LaPd2In in R-3m | HISS | bulk modulus B_0 81 GPa